Computed values

1. CaY2Se4(110) [Imma, orthorhombic], 8.7 Å film: LDA (remark: doubtful: it includes the strain energy of another functional's geometry) surface energy 0.56 J/m²
2. CaLa4N4(001) [I4/m, tetragonal], 5.3 Å film: PBEsol surface energy 0.41 J/m²